DFT results

Formula; Symmetry; Case; Functional; Result
Al₅Ni₃; P4/mmm, No. 123; -2% (001) biaxial strain; GGA-PBEsol; "energy relative to the unstrained cell 4.420 meV/atom; mean in-plane stress, positive in tension -2.943 GPa"
Ge₃Si₅Ti₈; P2/m, No. 10; +1.5% (001) biaxial strain; PET-MAD-S 1.6 (machine-learned potential); "energy relative to the unstrained cell 3.208 meV/atom; mean in-plane stress, positive in tension 2.131 GPa"
FeNiB2; Pmn21; +6.75% shear strain between [001] and [010]; PET-MAD-S 1.6 (machine-learned potential); "energy relative to the unstrained cell 12.43 meV/atom; shear stress 7.808 GPa"
ScGaAlInO6; R3; +1.5% uniaxial strain along [0001]; LDA; "energy relative to the unstrained cell 1.710 meV/atom; uniaxial stress, positive in tension 3.608 GPa"
beta-NOTa; -; -3.6% uniaxial deformation along [001]; r²SCAN; "energy relative to the unstrained cell 18.60 meV/atom; uniaxial stress, positive in tension -14.90 GPa"
Li3Ti8O16; P-4m2; +1.5% uniaxial strain along [001]; CHGNet 0.3.0 (machine-learned potential); "energy relative to the unstrained cell 0.532 meV/atom; uniaxial stress, positive in tension 0.942 GPa"
Al12Sb3PAs8; Cm; +1.5% biaxial strain in the (001) plane, other dimensions held; PET-OMAD-S (machine-learned potential); "energy relative to the unstrained cell 4.852 meV/atom; mean in-plane stress, positive in tension 2.095 GPa"
GePtS₂Se₂; P3m1, No. 156; -3% (0001) biaxial strain; PBE+D3(BJ); "energy relative to the unstrained cell 18.42 meV/atom; mean in-plane stress, positive in tension -4.840 GPa"
MnN₂V; R3̄m, No. 166; -3% uniaxial deformation along [112̄0]; MACE-MPA-0 (machine-learned potential); "energy relative to the unstrained cell 4.354 meV/atom; uniaxial stress, positive in tension -5.798 GPa"
MgPb₂S₂Se; Immm, No. 71; -2.4% (001) biaxial strain; GGA-PBE; "energy relative to the unstrained cell 9.598 meV/atom; mean in-plane stress, positive in tension -2.608 GPa"
BiTe (bismuth monotelluride); P3̄m1, No. 164; +1.2% (0001) biaxial strain; PET-OMAD-S+D3(BJ) (machine-learned potential); "energy relative to the unstrained cell 1.059 meV/atom; mean in-plane stress, positive in tension 0.443 GPa"
TiO2; Fd-3m; +1.5% biaxial strain in the (001) plane; PET-OMAD-S+D3(BJ) (machine-learned potential); "energy relative to the unstrained cell 1.937 meV/atom; mean in-plane stress, positive in tension 0.866 GPa"